At the r2SCAN+rVV10 level, isolated Zr atom on substrate-free 1T-PtSe2 single layer with a cross-layer Se vacancy pair on nearest-neighbour top and bottom sites (remark: not checked against measurements; may not be converged; assumes that the spin changes freely; leaving the opening costs more; at its deepest site the atom has taken the place of one Pt, which it pushed off; a lower state that displaces an atom of the sheet isn't counted) shows a barrier to pass through the sheet from its deepest site of 1.12 eV.

At the RPBE on r2SCAN+rVV10 geometries level, isolated V atom on substrate-free 1T-TiS2 single layer with a cross-layer S vacancy pair on nearest-neighbour top and bottom sites (remark: not checked against measurements; the empty opening is metastable; assumes that the spin changes freely; a lower state that displaces an atom of the sheet isn't counted) shows a barrier to pass through the sheet from its deepest site of 1.31 eV.

At the r2SCAN+rVV10 level, isolated Zr atom on substrate-free 1T-TiS2 single layer with a cross-layer S vacancy pair on nearest-neighbour top and bottom sites (remark: not checked against measurements; the empty opening is metastable; at its deepest site the atom has taken the place of one Ti, which it pushed off; a lower state that displaces an atom of the sheet isn't counted) shows a barrier to pass through the sheet from its deepest site of 1.58 eV.